Simulation summary

Within r2SCAN, RbBO2 (space group R-3c) is found to have a bulk/shear modulus ratio of 2.64, a longitudinal wave speed c_L of 3.85 km/s, a transverse elastic wave velocity v_t of 1.93 km/s, an average elastic wave velocity v_m of 2.17 km/s, a Debye characteristic temperature of 256 K and a minimum lattice thermal conductivity of 0.67 W/mK.

cubic Laves phase Al₂U was studied in r2SCAN (remark: metallic, and in good metals electrons carry most of the heat), where its bulk/shear modulus ratio equals 3.13, its longitudinal wave speed c_L equals 3.76 km/s, its transverse elastic wave velocity v_t equals 1.78 km/s, its average elastic wave velocity v_m equals 2.00 km/s, its Debye characteristic temperature equals 221 K and its minimum lattice thermal conductivity equals 0.56 W/mK.

BaCuIrO₅ (barium copper iridium oxide) (space group P-1, #2) was studied in r2SCAN, where its bulk/shear modulus ratio equals 1.77, its longitudinal wave speed c_L equals 3.99 km/s, its transverse elastic wave velocity v_t equals 2.26 km/s, its average elastic wave velocity v_m equals 2.52 km/s, its Debye characteristic temperature equals 318 K and its minimum lattice thermal conductivity equals 0.85 W/mK.

Sr₂CaAs₂ (strontium calcium arsenide) (space group Ibam, #72) was studied in r2SCAN+rVV10, where its bulk/shear modulus ratio equals 1.93, its longitudinal wave speed c_L equals 4.15 km/s, its transverse elastic wave velocity v_t equals 2.30 km/s, its average elastic wave velocity v_m equals 2.56 km/s, its Debye characteristic temperature equals 241 K and its minimum lattice thermal conductivity equals 0.49 W/mK.

intermetallic ZrNi₉Sn₂ (space group P4/mmm, #123) was studied in r2SCAN (remark: metallic, and in good metals electrons carry most of the heat), where its bulk/shear modulus ratio equals 2.12, its longitudinal wave speed c_L equals 5.69 km/s, its transverse elastic wave velocity v_t equals 3.06 km/s, its average elastic wave velocity v_m equals 3.42 km/s, its Debye characteristic temperature equals 437 K and its minimum lattice thermal conductivity equals 1.2 W/mK.

Within r2SCAN, intermetallic Sc₄Ru₅Ga (space group P4/mmm, #123) (remark: metallic, and in good metals electrons carry most of the heat) is found to have a bulk/shear modulus ratio of 2.38, a longitudinal wave speed c_L of 5.62 km/s, a transverse elastic wave velocity v_t of 2.92 km/s, an average elastic wave velocity v_m of 3.26 km/s, a Debye characteristic temperature of 388 K and a minimum lattice thermal conductivity of 1.0 W/mK.

Gd3Ga5O12 (space group Ia-3d) was studied in r2SCAN, where its bulk/shear modulus ratio equals 2.01, its longitudinal wave speed c_L equals 6.38 km/s, its transverse elastic wave velocity v_t equals 3.49 km/s, its average elastic wave velocity v_m equals 3.89 km/s, its Debye characteristic temperature equals 508 K and its minimum lattice thermal conductivity equals 1.4 W/mK. Experimentally, it has a longitudinal speed of sound of 6.4 km/s (garnet, single crystal, 293 K, Hill average of single-crystal constants, adiabatic, ultrasonic pulse), a transverse speed of sound of 3.529 km/s (garnet, single crystal, 298 K, Hill average of single-crystal constants, adiabatic, ultrasonic pulse) and a Debye temperature of 520 K.

Within r2SCAN, Ba₃In₂Si₂ (barium indium silicide) (space group Immm, #71) (remark: metallic, and in good metals electrons carry most of the heat) is found to have a bulk/shear modulus ratio of 1.62, a longitudinal wave speed c_L of 3.66 km/s, a transverse elastic wave velocity v_t of 2.13 km/s, an average elastic wave velocity v_m of 2.36 km/s, a Debye characteristic temperature of 217 K and a minimum lattice thermal conductivity of 0.42 W/mK.

intermetallic Sc₁₀Sn₃Bi₃ (space group P-62m, #189) was studied in r2SCAN (remark: metallic, and in good metals electrons carry most of the heat), where its bulk/shear modulus ratio equals 1.56, its longitudinal wave speed c_L equals 4.65 km/s, its transverse elastic wave velocity v_t equals 2.73 km/s, its average elastic wave velocity v_m equals 3.03 km/s, its Debye characteristic temperature equals 313 K and its minimum lattice thermal conductivity equals 0.68 W/mK.

Within r2SCAN, Mg₂ZnP₂ (magnesium zinc phosphide) (space group P3m1, #156) is found to have a bulk/shear modulus ratio of 2.05, a longitudinal wave speed c_L of 6.04 km/s, a transverse elastic wave velocity v_t of 3.28 km/s, an average elastic wave velocity v_m of 3.66 km/s, a Debye characteristic temperature of 414 K and a minimum lattice thermal conductivity of 1.0 W/mK.

Within r2SCAN, Ca2Au2Zn (space group Immm) (remark: metallic, and in good metals electrons carry most of the heat) is found to have a bulk/shear modulus ratio of 2.85, a longitudinal wave speed c_L of 3.42 km/s, a transverse elastic wave velocity v_t of 1.67 km/s, an average elastic wave velocity v_m of 1.88 km/s, a Debye characteristic temperature of 197 K and a minimum lattice thermal conductivity of 0.47 W/mK.

Within r2SCAN+rVV10, K4VP2S9 (space group Pna21) is found to have a bulk/shear modulus ratio of 1.97, a longitudinal wave speed c_L of 4.08 km/s, a transverse elastic wave velocity v_t of 2.24 km/s, an average elastic wave velocity v_m of 2.50 km/s, a Debye characteristic temperature of 252 K and a minimum lattice thermal conductivity of 0.55 W/mK.